Computed values

Crystal; Symmetry; System; Method; Remark; Substitution energy [eV]
Mo3W2Ta; No. 123; substitutional vanadium on the Ta site, 1-in-4 replacement; HSE06; -; 0.3
Hf2PtS6; P-3m1; I substituting for S (site 3 of 3), 1 in 24; r2SCAN+D3(BJ); -; 1.2
TiPt2Ga; Pmmn; Al substituting for Ga, 1 in 8; PBEsol; -; -0.6
Sn2Pb4Se5Te; No. 156; substitutional Sb on the Pb site (site 1 of 4), 1-in-12 replacement; r2SCAN; -; 1.6
SnCu2Te3; No. 8; substitutional Si on the Cu site, 1-in-10 replacement; r2SCAN+SOC; doubtful: it includes the strain energy of another functional's geometry; 2.1
Cd2ZnTe3; P1; Al substituting for Zn (site 2 of 2), 1 in 4; r2SCAN; -; 1.1
A15 Mo3Pt; Pm-3n; V substituting for Mo, 1 in 24; HSE06; doubtful: it includes the strain energy of another functional's geometry; -0.7
hexagonal GeO2; -; substitutional Mo on the Ge site, 1-in-9 replacement; LAK; doubtful: it includes the strain energy of another functional's geometry; 0.4